the aqueous cleavage of the Si-O bond of Si(OH)3-OSiH3 (a cluster model of SiO2) by HF, 3 further explicit waters, etchant at 1 mol/L, associative path by LC-ωPBE-D3(BJ)/SMD//B3LYP-D4 (remark: this method missed its lab check) → relative Gibbs energy of the pre-reactive complex (25 °C, separated reactants as zero) 18.1 kJ/mol, Gibbs activation energy ΔG‡ of TS1 measured from the separate reactants (2 H transfers with formation of the Si-F bond, 25 °C) 59.0 kJ/mol, relative Gibbs energy of intermediate 1 (adduct, 25 °C, separated reactants = 0) 38.7 kJ/mol, Gibbs energy ΔG of the 2nd intermediate (addition complex) relative to the infinitely separated reactants at 25 °C 42.8 kJ/mol, relative Gibbs energy of the post-reaction complex (25 °C, separated reactants as zero) 16.8 kJ/mol
SiH2(GeH3)-H + HO2⁻ reaction (Si-H oxidation in water, cluster model of SiGe), stepwise oxidative pathway, 1 M etchant, 3 added explicit waters by r2SCAN-D4/SMD//B3LYP-D4 (remark: this method missed its lab check) → relative Gibbs energy of the pre-reactive complex (25 °C, separated reactants as zero) 18.5 kJ/mol, relative Gibbs energy of TS1 (Si-O formation, 25 °C, separated reactants taken as zero) 32.5 kJ/mol, ΔG(INT) vs. separated reactants (adduct, 25 °C) 10.3 kJ/mol, ΔG(TS2) vs. separated reactants (O–H formation, Si–H and O–O scission, H transfer, 25 °C) 37.8 kJ/mol, relative Gibbs energy of the post-reaction complex (25 °C, separated reactants as zero) -416.0 kJ/mol
the aqueous cleavage of the In-P bond of InCl2(H2O)-PH2 (a cluster model of InP) by HF, 3 further explicit waters, etchant at 1 mol/L, a path on which the metal first binds the new group by LC-ωPBE-D3(BJ)/SMD//B3LYP-D4 (remark: this method missed its lab check; includes the metal's uptake of water; the metal may hold too few waters) → relative Gibbs energy of the pre-reactive complex (25 °C, separated reactants as zero) 10.1 kJ/mol, ΔG‡(TS1) vs. separated reactants (In–F formation + H transfer, 25 °C) 30.8 kJ/mol, Gibbs free energy of the first intermediate (bond intact, new non-water ligand on the metal) relative to the separated reactants at 25 °C 17.1 kJ/mol, relative Gibbs energy of TS2 (hydrogen transfer, 25 °C, separated reactants as zero) 49.5 kJ/mol, Gibbs free energy of the second intermediate (bond intact, new non-water ligand on the metal) relative to the separated reactants at 25 °C -7.8 kJ/mol, Gibbs energy ΔG of the In–P bond-breaking transition state TS3 at 25 °C referenced to infinitely separated reactants 10.3 kJ/mol
H3O⁺-mediated Si–C bond hydrolysis in SiF3–CH3 (low-k SiCOH cluster model) in aqueous solution, 2 additional explicit water molecules, 1 M etchant, associative mechanism by LC-ωPBE-D3(BJ)/SMD//B3LYP-D4 (remark: this method missed its lab check; probably too high, as the hydronium must stay beside the bond) → relative Gibbs energy of the pre-reactive complex (25 °C, separated reactants as zero) 37.8 kJ/mol, ΔG(INT) vs. separated reactants (adduct, 25 °C) 70.7 kJ/mol, Gibbs energy of the second transition state relative to the separated reactants (Si-O forms, Si-C breaks and 2 H transfers, 25 °C) 182.4 kJ/mol, relative Gibbs energy of the post-reaction complex (25 °C, separated reactants as zero) -15.9 kJ/mol
the aqueous cleavage of the B-O bond of B(OH)2-OSi(OH)3 (a cluster model of borosilicate glass) by H2F3⁻, 3 further explicit waters, etchant at 1 mol/L, associative path by r2SCAN-D4/SMD//B3LYP-D4 (remark: this method missed its lab check) → relative Gibbs energy of the pre-reactive complex (25 °C, separated reactants as zero) -6.0 kJ/mol, ΔG‡(TS1) vs. separated reactants (B–F formation + H transfer, 25 °C) 23.7 kJ/mol, relative Gibbs energy of intermediate 1 (adduct, 25 °C, separated reactants = 0) -4.0 kJ/mol, Gibbs energy ΔG of the 2nd intermediate (addition complex) relative to the infinitely separated reactants at 25 °C 12.1 kJ/mol, Gibbs energy ΔG of the B–O bond-breaking transition state TS3 at 25 °C referenced to infinitely separated reactants 15.9 kJ/mol, relative Gibbs energy of the post-reaction complex (25 °C, separated reactants as zero) -21.8 kJ/mol
wet-etch step in which aqueous F⁻ breaks the Si-O bond of the SiO2 cluster model Si(OSiH3)F2-OSiH3, 3 additional explicit water molecules, 1 M etchant, associative mechanism by DLPNO-CCSD(T)/CBS//B3LYP-D4 plus ωB97M-V/SMD solvation (remark: this method missed its lab check) → relative Gibbs energy of the pre-reactive complex (25 °C, separated reactants as zero) 22.1 kJ/mol, relative Gibbs energy of intermediate 1 (adduct, 25 °C, separated reactants = 0) -4.1 kJ/mol, ΔG_TS2 relative to the free reactants (Si-O bond forming, T = 25 °C) 22.0 kJ/mol, Gibbs energy ΔG of the 2nd intermediate (addition complex) relative to the infinitely separated reactants at 25 °C 20.2 kJ/mol, TS3 Gibbs energy vs. free reactants (3 H transfers, 25 °C) 70.3 kJ/mol, Gibbs free energy of the third intermediate (adduct) relative to the separated reactants at 25 °C 44.7 kJ/mol
H3O⁺-assisted hydrolysis of Ge(OH)F2–OGe(OH)3 (a cluster mimicking GeO2) at the Ge–O bond in water, 3 additional explicit water molecules, 1 M etchant, associative mechanism by ωB97M-V/C-PCM//B3LYP-D4 (remark: this method missed its lab check; probably too high, as the hydronium must stay beside the bond) → relative Gibbs energy of the pre-reactive complex (25 °C, separated reactants as zero) 44.6 kJ/mol, relative Gibbs energy of TS1 (Ge-O formation, 25 °C, separated reactants taken as zero) 57.9 kJ/mol, relative Gibbs energy of intermediate 1 (adduct, 25 °C, separated reactants = 0) 32.6 kJ/mol, ΔG_TS2 relative to the free reactants (Ge-O bond forming, T = 25 °C) 65.2 kJ/mol, Gibbs energy ΔG of the 2nd intermediate (addition complex) relative to the infinitely separated reactants at 25 °C 20.9 kJ/mol, Gibbs free energy of the third intermediate (adduct) relative to the separated reactants at 25 °C 18.4 kJ/mol
the aqueous cleavage of the Si-N bond of Si(OSiH3)3-NHSiH3 (a cluster model of silicon oxynitride) by acid hydrolysis with H3O⁺, 3 further explicit waters, etchant at 1 mol/L, associative path by r2SCAN-D4/SMD//B3LYP-D4 (remark: this method missed its lab check) → relative Gibbs energy of the pre-reactive complex (25 °C, separated reactants as zero) 34.2 kJ/mol, relative Gibbs energy of TS1 (Si-O formation, 25 °C, separated reactants taken as zero) 58.0 kJ/mol, ΔG(INT) vs. separated reactants (adduct, 25 °C) 37.0 kJ/mol, Gibbs free energy of TS2 (Si–N bond cleavage with H transfer) relative to the separated reactants at 25 °C 51.4 kJ/mol, relative Gibbs energy of the post-reaction complex (25 °C, separated reactants as zero) -25.2 kJ/mol
Si–F bond cleavage in Si(OH)2F-F via acid hydrolysis with H3O⁺ in water, 3 additional explicit water molecules, 1 M etchant, associative mechanism by PBE0-D3(BJ)/SMD//B3LYP-D4 (remark: this method missed its lab check; probably too high, as the hydronium must stay beside the bond) → relative Gibbs energy of the pre-reactive complex (25 °C, separated reactants as zero) 26.8 kJ/mol, relative Gibbs energy of TS1 (Si-O formation, 25 °C, separated reactants taken as zero) 62.2 kJ/mol, relative Gibbs energy of intermediate 1 (adduct, 25 °C, separated reactants = 0) 50.2 kJ/mol, G(TS2, 2 H transfers) − G(separated reactants) at 25 °C 88.8 kJ/mol, Gibbs energy ΔG of the 2nd intermediate (addition complex) relative to the infinitely separated reactants at 25 °C 57.4 kJ/mol, G(TS3, Si-F breaking + H transfer) − G(separated reactants) at 25 °C 85.0 kJ/mol
Ga–As bond cleavage in GaCl2(H2O)-AsH2 (a cluster model of GaAs) by H3PO4 in aqueous solution, 3 extra explicit H2O, [etchant] = 1 M, incoming ligand coordinates to the metal first by PBE0-D3(BJ)/SMD//B3LYP-D4 (remark: this method missed its lab check; includes the metal's uptake of water; the metal may hold too few waters) → relative Gibbs energy of the pre-reactive complex (25 °C, separated reactants as zero) 0.8 kJ/mol, relative Gibbs energy of TS1 (Ga-O formation, 25 °C, separated reactants taken as zero) 39.2 kJ/mol, Gibbs free energy of the first intermediate (bond intact, new non-water ligand on the metal) relative to the separated reactants at 25 °C -27.1 kJ/mol, G(TS2, 2 H transfers) − G(separated reactants) at 25 °C 25.8 kJ/mol, Gibbs free energy of the second intermediate (bond intact, new non-water ligand on the metal) relative to the separated reactants at 25 °C -2.1 kJ/mol, Gibbs energy ΔG of the Ga–As bond-breaking transition state TS3 at 25 °C referenced to infinitely separated reactants 11.6 kJ/mol
wet-etch step in which aqueous HF and H3O⁺ together break the Si-O bond of SiH2(OSiH3)-OSiH3 (a cluster representing HSQ), 3 extra explicit H2O, [preassociated etchant] = 1 M, associative mechanism by LC-ωPBE-D3(BJ)/SMD//B3LYP-D4 (remark: this method missed its lab check) → relative Gibbs energy of the pre-reactive complex (25 °C, separated reactants as zero) 38.9 kJ/mol, Gibbs activation energy ΔG‡ of TS1 measured from the separate reactants (2 H transfers with formation of the Si-F bond, 25 °C) 66.4 kJ/mol, relative Gibbs energy of intermediate 1 (adduct, 25 °C, separated reactants = 0) 60.3 kJ/mol, Gibbs energy ΔG of the 2nd intermediate (addition complex) relative to the infinitely separated reactants at 25 °C 42.0 kJ/mol, ΔG‡(TS3) relative to separated reactants (Si–O scission + 3 H transfers, 25 °C) 65.7 kJ/mol, relative Gibbs energy of the post-reaction complex (25 °C, separated reactants as zero) 25.2 kJ/mol
Ge–H bond oxidation in GeH(GeH3)(OH)-H (germanium cluster model) by aqueous H2O2, single-step oxidation in 1 M etchant, 3 extra water molecules treated explicitly by ωB97M-V/C-PCM//B3LYP-D4 (remark: this method missed its lab check) → relative Gibbs energy of the pre-reactive complex (25 °C, separated reactants as zero) 26.2 kJ/mol, relative Gibbs energy of the post-reaction complex (25 °C, separated reactants as zero) -363.4 kJ/mol
the aqueous cleavage of the Si-O bond of SiF3-OB(OH)3⁻ (a cluster model of borosilicate glass) by OH⁻, 3 further explicit waters, etchant at 1 mol/L, associative path by LC-ωPBE-D3(BJ)/SMD//B3LYP-D4 (remark: this method missed its lab check; continuum solvation is poor at so high a charge) → relative Gibbs energy of the pre-reactive complex (25 °C, separated reactants as zero) 40.3 kJ/mol, ΔG‡(TS1) vs. separated reactants (Si–O formation + H transfer, 25 °C) 55.1 kJ/mol, relative Gibbs energy of intermediate 1 (adduct, 25 °C, separated reactants = 0) -37.3 kJ/mol, ΔG_TS2 relative to the free reactants (Si-O bond forming, T = 25 °C) 9.5 kJ/mol, Gibbs energy ΔG of the 2nd intermediate (addition complex) relative to the infinitely separated reactants at 25 °C -1.6 kJ/mol, TS3 Gibbs energy vs. free reactants (2 H transfers, 25 °C) 19.7 kJ/mol
wet-etch step in which aqueous F⁻ breaks the Sn-O bond of the SnO2 cluster model Sn(OH)3-OSn(OH)3, 3 extra explicit H2O, [etchant] = 1 M, incoming ligand coordinates to the metal first by ωB97M-V/C-PCM//B3LYP-D4 (remark: this method missed its lab check; includes the metal's uptake of water; the metal may hold too few waters; forms with a further bridge, which can be much lower, were left out) → relative Gibbs energy of the pre-reactive complex (25 °C, separated reactants as zero) -91.1 kJ/mol, Gibbs activation energy ΔG‡ of TS1 measured from the separate reactants (2 H transfers with formation of the Sn-F bond, 25 °C) -48.5 kJ/mol, G(intermediate) − G(separated reactants) at 25 °C (bond intact, new non-aqua ligand on the metal) -72.3 kJ/mol, relative free energy of TS2 at 25 °C (Sn-O cleavage, separated reactants taken as zero) -71.8 kJ/mol, relative Gibbs energy of the post-reaction complex (25 °C, separated reactants as zero) -94.9 kJ/mol
aqueous cleavage of the Si-Si bond of Si(AsH2)(SiH3)(OH)-SiH3 (a cluster model of silicon with arsenic) by water, model with 3 extra explicit waters, reacting directly in pure water without forming an adduct by PBE0-D3(BJ)/SMD//B3LYP-D4 (remark: this method missed its lab check) → relative Gibbs energy of the pre-reactive complex (25 °C, separated reactants as zero) 7.4 kJ/mol, ΔG‡ relative to separated reactants at 25 °C (TS1: Si–O forming, Si–Si breaking, H transfer) 107.6 kJ/mol, Gibbs free energy change from the separated reactants to the bond-cleaved intermediate bearing a new group on the central atom at 25 °C 91.4 kJ/mol, relative Gibbs energy of the post-reaction complex (25 °C, separated reactants as zero) -60.1 kJ/mol
aqueous cleavage of the Si-H bond of Si(BH3⁻)(SiH3)(OH)-H (a cluster model of silicon with boron) by OH⁻, 3 additional explicit water molecules, 1 M etchant, associative mechanism by PBE0-D3(BJ)/SMD//B3LYP-D4 (remark: this method missed its lab check; continuum solvation is poor at so high a charge) → relative Gibbs energy of the pre-reactive complex (25 °C, separated reactants as zero) 18.6 kJ/mol, relative Gibbs energy of TS1 (Si-O formation, 25 °C, separated reactants taken as zero) 75.7 kJ/mol, relative Gibbs energy of intermediate 1 (adduct, 25 °C, separated reactants = 0) 71.2 kJ/mol, relative free energy of TS2 at 25 °C (Si-H cleavage, separated reactants taken as zero) 77.6 kJ/mol, G(INT2) − G(separated reactants) at 25 °C (bond broken, new group on the center) 31.6 kJ/mol, Gibbs energy ΔG of transition state 3 (hydrogen transfer step) with respect to infinitely separated reactants at 25 °C 37.9 kJ/mol
the aqueous cleavage of the Si-O bond of Si(CH3)(OH)2-OH (a cluster model of a low-k organosilicate) by HF, 3 further explicit waters, etchant at 1 mol/L, associative path by ωB97M-V/SMD//B3LYP-D4 (remark: this method missed its lab check) → relative Gibbs energy of the pre-reactive complex (25 °C, separated reactants as zero) 18.7 kJ/mol, ΔG‡(TS1) vs. separated reactants (Si–F formation + H transfer, 25 °C) 73.7 kJ/mol, relative Gibbs energy of intermediate 1 (adduct, 25 °C, separated reactants = 0) 67.6 kJ/mol, Gibbs energy ΔG of the 2nd intermediate (addition complex) relative to the infinitely separated reactants at 25 °C 30.6 kJ/mol, Gibbs free energy of the third intermediate (adduct) relative to the separated reactants at 25 °C 27.8 kJ/mol, relative Gibbs energy of the post-reaction complex (25 °C, separated reactants as zero) -4.9 kJ/mol
Si-O bond breaking by H2SO4 in the water-solvated Si(OSiH3)2(CH3)-OSiH3 cluster model of a low-permittivity organosilicate, 3 extra explicit H2O, [preassociated etchant] = 1 M, associative mechanism by ωB97M-V/C-PCM//B3LYP-D4 (remark: this method missed its lab check) → relative Gibbs energy of the pre-reactive complex (25 °C, separated reactants as zero) 33.9 kJ/mol, ΔG‡(TS1) vs. separated reactants (Si–O formation + H transfer, 25 °C) 80.1 kJ/mol, ΔG(INT) vs. separated reactants (adduct, 25 °C) 69.5 kJ/mol, Gibbs free energy of TS2 (Si–O bond cleavage with H transfer) relative to the separated reactants at 25 °C 70.9 kJ/mol, relative Gibbs energy of the post-reaction complex (25 °C, separated reactants as zero) 29.4 kJ/mol
the aqueous cleavage of the Si-O bond of Si(OH)3-OSiF3 (a cluster model of SiO2) by water (helped by H3PO4), 3 further explicit waters, etchant at 1 mol/L, associative path by LC-ωPBE-D3(BJ)/SMD//B3LYP-D4 (remark: this method missed its lab check) → relative Gibbs energy of the pre-reactive complex (25 °C, separated reactants as zero) 9.7 kJ/mol, relative Gibbs energy of TS1 (Si-O formation, 25 °C, separated reactants taken as zero) 54.9 kJ/mol, relative Gibbs energy of intermediate 1 (adduct, 25 °C, separated reactants = 0) 50.6 kJ/mol, Gibbs energy ΔG of the 2nd intermediate (addition complex) relative to the infinitely separated reactants at 25 °C 59.0 kJ/mol, G(TS3, Si-O breaking + H transfer) − G(separated reactants) at 25 °C 80.5 kJ/mol, relative Gibbs energy of the post-reaction complex (25 °C, separated reactants as zero) 34.5 kJ/mol
the aqueous cleavage of the Ta-N bond of TaO(OH)2-NHTaO(OH)2 (a cluster model of the oxidised surface of a nitride of Ta) by HCl, 3 further explicit waters, etchant at 1 mol/L, its parts already together by r2SCAN-D4/SMD//B3LYP-D4 (remark: this method missed its lab check; includes the metal's uptake of water; the metal may hold too few waters; forms with a further bridge, which can be much lower, were left out) → relative Gibbs energy of the pre-reactive complex (25 °C, separated reactants as zero) -115.1 kJ/mol, relative Gibbs energy of the post-reaction complex (25 °C, separated reactants as zero) -179.3 kJ/mol
Ge–H bond cleavage in the germanium cluster model GeH(GeH3)2-H by NH2O⁻ in aqueous solution, explicit solvation by 3 extra waters, 1 molar etchant, direct channel, not via an adduct by r2SCAN-D4/SMD//B3LYP-D4 (remark: this method missed its lab check) → relative Gibbs energy of the pre-reactive complex (25 °C, separated reactants as zero) 22.3 kJ/mol, ΔGTS relative to the free reactants at 25 °C (Ge–O formed, Ge–H broken, 2 H transferred) 115.1 kJ/mol, relative Gibbs energy of the post-reaction complex (25 °C, separated reactants as zero) 25.1 kJ/mol
ethylenediamine-promoted Si–O bond hydrolysis of the SiO2 cluster model Si(OSiH3)F2-OSiH3 in water, 3 additional explicit water molecules, 1 M etchant, associative mechanism by r2SCAN-D4/SMD//B3LYP-D4 (remark: this method missed its lab check) → relative Gibbs energy of the pre-reactive complex (25 °C, separated reactants as zero) 25.5 kJ/mol, relative Gibbs energy of TS1 (Si-O formation, 25 °C, separated reactants taken as zero) 35.6 kJ/mol, relative Gibbs energy of intermediate 1 (adduct, 25 °C, separated reactants = 0) 16.0 kJ/mol, G(TS2, 2 H transfers) − G(separated reactants) at 25 °C 6.3 kJ/mol, Gibbs energy ΔG of the 2nd intermediate (addition complex) relative to the infinitely separated reactants at 25 °C -34.8 kJ/mol, Gibbs free energy of the third intermediate (adduct) relative to the separated reactants at 25 °C -21.1 kJ/mol
the aqueous cleavage of the Ge-Si bond of GeHF2-SiH3 (a cluster model of SiGe) by OH⁻, 3 further explicit waters, etchant at 1 mol/L, associative path by ωB97M-V/C-PCM//B3LYP-D4 (remark: this method missed its lab check) → relative Gibbs energy of the pre-reactive complex (25 °C, separated reactants as zero) 32.4 kJ/mol, relative Gibbs energy of intermediate 1 (adduct, 25 °C, separated reactants = 0) -49.2 kJ/mol, G(INT2) − G(separated reactants) at 25 °C (bond broken, new group on the center) 76.2 kJ/mol, relative Gibbs energy of the post-reaction complex (25 °C, separated reactants as zero) -92.1 kJ/mol
the aqueous cleavage of the Zn-O bond of Zn(OH)(H2O)2-OIn(OH)2(H2O) (a cluster model of an oxide of In, Ga, Zn or Sn, such as IGZO or ITO) by H2O2 (keeping its O-O bond), 3 further explicit waters, etchant at 1 mol/L, a path on which the metal first binds the new group by ωB97M-V/C-PCM//B3LYP-D4 (remark: this method missed its lab check; includes the metal's uptake of water; the metal may hold too few waters; forms with a further bridge, which can be much lower, were left out) → relative Gibbs energy of the pre-reactive complex (25 °C, separated reactants as zero) -19.2 kJ/mol, Gibbs activation energy ΔG‡ of TS1 measured from the separate reactants (2 H transfers with formation of the Zn-O bond, 25 °C) 4.8 kJ/mol, G(intermediate) − G(separated reactants) at 25 °C (bond intact, new non-aqua ligand on the metal) -8.7 kJ/mol, relative free energy of TS2 at 25 °C (Zn-O cleavage, separated reactants taken as zero) 16.6 kJ/mol, relative Gibbs energy of the post-reaction complex (25 °C, separated reactants as zero) 11.3 kJ/mol
aqueous Ge(SiH3)3-SiH3 + HF2⁻ reaction (Ge–Si cleavage, SiGe cluster model), explicit solvation by 3 extra waters, 1 molar etchant, direct channel, not via an adduct by LC-ωPBE-D3(BJ)/SMD//B3LYP-D4 (remark: this method missed its lab check) → relative Gibbs energy of the pre-reactive complex (25 °C, separated reactants as zero) 31.5 kJ/mol, Gibbs energy of the transition state relative to the separated reactants (Si-F forms, Ge-F forms, Ge-Si breaks and H transfer, 25 °C) 194.5 kJ/mol, relative Gibbs energy of the post-reaction complex (25 °C, separated reactants as zero) 53.2 kJ/mol
cleavage of the Ga–O bond of the gallium silicate cluster model Ga(OH)2(H2O)-OSi(OH)3 by HF2⁻ in water, 3 extra explicit H2O, [etchant] = 1 M, incoming ligand coordinates to the metal first by r2SCAN-D4/SMD//B3LYP-D4 (remark: this method missed its lab check; includes the metal's uptake of water; the metal may hold too few waters; forms with a further bridge, which can be much lower, were left out) → relative Gibbs energy of the pre-reactive complex (25 °C, separated reactants as zero) -33.1 kJ/mol, ΔG‡(TS1) vs. separated reactants (Ga–F formation + H transfer, 25 °C) -10.6 kJ/mol, Gibbs free energy of the first intermediate (bond intact, new non-water ligand on the metal) relative to the separated reactants at 25 °C -49.2 kJ/mol, ΔG_TS2 relative to the free reactants (Ga-F bond forming, T = 25 °C) -14.5 kJ/mol, Gibbs free energy of the second intermediate (bond intact, new non-water ligand on the metal) relative to the separated reactants at 25 °C -56.1 kJ/mol, Gibbs energy ΔG of transition state 3 (hydrogen transfer step) with respect to infinitely separated reactants at 25 °C -27.9 kJ/mol
aqueous cleavage of the Si-Si bond of SiF-Si under the dimer of a nine-atom cage cut from Si(100) and capped with H (a cluster model of silicon) by HF, 3 additional explicit water molecules, 1 M etchant, associative mechanism by r2SCAN-D4/SMD//B3LYP-D4 (remark: this method missed its lab check) → relative Gibbs energy of the pre-reactive complex (25 °C, separated reactants as zero) 30.7 kJ/mol, ΔG‡(TS1) vs. separated reactants (Si–F formation + H transfer, 25 °C) 51.1 kJ/mol, ΔG(INT) vs. separated reactants (adduct, 25 °C) 44.9 kJ/mol, Gibbs energy ΔG of the second TS (silicon–silicon bond cleavage and hydrogen transfer) relative to the separate reactants at 25 °C 82.2 kJ/mol, relative Gibbs energy of the post-reaction complex (25 °C, separated reactants as zero) -61.7 kJ/mol
aqueous-phase Al–O bond scission by HF2⁻ in the aluminum silicate model cluster [Al(OH)3-OSi(OH)3]⁻, 3 extra explicit H2O, [etchant] = 1 M, incoming ligand coordinates to the metal first by ωB97M-V/C-PCM//B3LYP-D4 (remark: this method missed its lab check; continuum solvation is poor at so high a charge; includes the metal's uptake of water; the metal may hold too few waters; forms with a further bridge, which can be much lower, were left out) → relative Gibbs energy of the pre-reactive complex (25 °C, separated reactants as zero) 5.9 kJ/mol, relative Gibbs energy of TS1 (Al-F formation, 25 °C, separated reactants taken as zero) 36.9 kJ/mol, Gibbs free energy of the first intermediate (bond intact, new non-water ligand on the metal) relative to the separated reactants at 25 °C -28.0 kJ/mol, ΔG_TS2 relative to the free reactants (Al-F bond forming, T = 25 °C) -2.5 kJ/mol, Gibbs free energy of the second intermediate (bond intact, new non-water ligand on the metal) relative to the separated reactants at 25 °C -18.2 kJ/mol, Gibbs energy ΔG of the Al–O bond-breaking transition state TS3 at 25 °C referenced to infinitely separated reactants 15.8 kJ/mol
H3O⁺-assisted hydrolysis of Si(OH)2F–OSi(OH)3 (a cluster mimicking SiO2) at the Si–O bond in water, 3 additional explicit water molecules, 1 M etchant, associative mechanism by r2SCAN-D4/SMD//B3LYP-D4 (remark: this method missed its lab check; probably too high, as the hydronium must stay beside the bond) → relative Gibbs energy of the pre-reactive complex (25 °C, separated reactants as zero) 16.6 kJ/mol, relative Gibbs energy of TS1 (Si-O formation, 25 °C, separated reactants taken as zero) 61.0 kJ/mol, relative Gibbs energy of intermediate 1 (adduct, 25 °C, separated reactants = 0) 52.1 kJ/mol, Gibbs energy ΔG of the 2nd intermediate (addition complex) relative to the infinitely separated reactants at 25 °C 68.7 kJ/mol, Gibbs free energy of the third intermediate (adduct) relative to the separated reactants at 25 °C 70.3 kJ/mol, relative Gibbs energy of the post-reaction complex (25 °C, separated reactants as zero) 43.1 kJ/mol
neutral hydrolysis of the Si(OH)F-Si backbond in water on an edge of the H-capped Si10 cage model of Si(100), model with 3 extra explicit waters, reacting directly in pure water without forming an adduct by ωB97M-V/C-PCM//B3LYP-D4 (remark: this method missed its lab check) → relative Gibbs energy of the pre-reactive complex (25 °C, separated reactants as zero) 12.2 kJ/mol, Gibbs energy of the first transition state relative to the separated reactants (Si-O forms, Si-Si breaks and 2 H transfers, 25 °C) 86.9 kJ/mol, Gibbs free energy change from the separated reactants to the bond-cleaved intermediate bearing a new group on the central atom at 25 °C 62.5 kJ/mol, G(TS2, 2 H transfers) − G(separated reactants) at 25 °C 64.3 kJ/mol, relative Gibbs energy of the post-reaction complex (25 °C, separated reactants as zero) -81.6 kJ/mol
reaction SiH2(GeH3)-H + F⁻ (Si-H cleavage, aqueous, SiGe cluster model), 3 additional explicit water molecules, 1 M etchant, associative mechanism by ωB97M-V/SMD//B3LYP-D4 (remark: this method missed its lab check) → relative Gibbs energy of the pre-reactive complex (25 °C, separated reactants as zero) 34.2 kJ/mol, relative Gibbs energy of TS1 (Si-F formation, 25 °C, separated reactants taken as zero) 55.0 kJ/mol, ΔG(INT) vs. separated reactants (adduct, 25 °C) 45.3 kJ/mol, Gibbs free energy of TS2 (Si–H bond cleavage with H transfer) relative to the separated reactants at 25 °C 115.9 kJ/mol, relative Gibbs energy of the post-reaction complex (25 °C, separated reactants as zero) -22.6 kJ/mol
aqueous cleavage of the Hf-O bond of Hf(OH)3-OY(OH)2(H2O) (a cluster model of doped or mixed HfO2) by HF, 3 extra explicit H2O, [etchant] = 1 M, incoming ligand coordinates to the metal first by ωB97M-V/SMD//B3LYP-D4 (remark: this method missed its lab check; includes the metal's uptake of water; the metal may hold too few waters; forms with a further bridge, which can be much lower, were left out) → relative Gibbs energy of the pre-reactive complex (25 °C, separated reactants as zero) -112.6 kJ/mol, relative Gibbs energy of TS1 (Hf-F formation, 25 °C, separated reactants taken as zero) -91.7 kJ/mol, G(intermediate) − G(separated reactants) at 25 °C (bond intact, new non-aqua ligand on the metal) -154.3 kJ/mol, relative free energy of TS2 at 25 °C (Hf-O cleavage, separated reactants taken as zero) -91.8 kJ/mol, relative Gibbs energy of the post-reaction complex (25 °C, separated reactants as zero) -121.3 kJ/mol